amorphous In-Zn oxide (In:Zn = 1:2), O atom (of those within 4 Å) whose 1s level changes most at an O vacancy (charge +2) by r²SCAN with half a core hole (remark: such values missed their lab check; a learned potential made the glass; some sites aren't minima in HSE06; some sites include a lasting rearrangement of the glass) -> mean O K-edge XAS centroid shift over 31 sites, relative to the same atom in the defect-free structure -0.20 eV, shift in the center of gravity of the O K-edge absorption spectrum relative to the same atom in the defect-free structure, lowest value among 31 sites -0.63 eV, O K-edge XANES centroid shift vs. the same atom without the defect (max of 31 sites) 0.17 eV, 1σ width of the distribution of O K-edge absorption centroid shifts over 31 sites 0.21 eV, O K-edge absorption centroid shift relative to the same atom without the defect, averaged over the 3 sites coordinated by 2 In and 1 Zn -0.08 eV, O K-edge absorption centroid shift relative to the same atom without the defect, averaged over the 8 sites coordinated by 2 In and 2 Zn -0.17 eV